* thermal ALD of NiSi on Ni/Si-terminated NiSi(111) from Ni(dmap)2, then Si2Cl6, then H2, doses: 10 Pa for 2 s then 100 Pa for 10 s then 100 Pa for 10 s, with 5 s purges, dmap: 1-dimethylamino-2-propoxide: a mean-field microkinetic model on r2SCAN+rVV10//rev-vdW-DF2 (worse than guessing on published processes) (remark: this model missed its lab check; the precursor already loosens a ligand as it lands; the model has no sink for the precursor's carbon, so any that stays limits growth; saturation is unsure, as dense layers rebuild the surface; self-limited growth, off the film's composition) net Ni deposition per ALD cycle at 400 °C 3.0 atoms/nm²
* thermal ALD of Ni on Ni(111) from Ni(tmeda)Cl2, then SiH4, doses: 10 Pa for 2 s then 100 Pa for 10 s, with 5 s purges, tmeda: tetramethylethylenediamine: a mean-field microkinetic model on rev-vdW-DF2 (worse than guessing on published processes) (remark: this model missed its lab check; the model has no sink for the precursor's carbon, so any that stays limits growth; some by-products' volatility is assumed; by-products leave only because the model's crowding weakens their binding; self-limited growth, with solid C favoured) net Ni deposition per ALD cycle at 200 °C 16 atoms/nm², net Ni deposition per ALD cycle at 400 °C 5.9 atoms/nm²
* thermal ALD of NiSi2 on Si-terminated NiSi2(111) from Ni(EtCp)2, then SiH4, then H2, doses: 10 Pa for 2 s then 100 Pa for 10 s then 100 Pa for 10 s, with 5 s purges: a mean-field microkinetic model on r2SCAN+rVV10//rev-vdW-DF2 (worse than guessing on published processes) (remark: this model missed its lab check; growth from the precursor alone may be false; the model has no sink for the precursor's carbon, so any that stays limits growth; saturation is unsure, as dense layers rebuild the surface; unlimited, CVD-like growth from an endless supply of gas, off the film's composition, with solid C favoured; the amount may depend on the film's assumed reach) net Ni deposition per ALD cycle at 400 °C 42 atoms/nm², net Si deposition per ALD cycle at 400 °C 27 atoms/nm²
* thermal ALD of NiAl on Al/Ni-terminated NiAl(110) from Ni(tmeda)Cl2, then Al(N(CH3)2)3, then H2, doses: 10 Pa for 2 s then 100 Pa for 10 s then 100 Pa for 10 s, with 5 s purges, tmeda: tetramethylethylenediamine: a mean-field microkinetic model on optB88-vdW//rev-vdW-DF2 (worse than guessing on published processes) (remark: this model missed its lab check; the model has no sink for the precursor's carbon, so any that stays limits growth; self-limited growth, off the film's composition, with solid C favoured; not yet steady) net Ni deposition per ALD cycle at 100 °C 0.58 atoms/nm²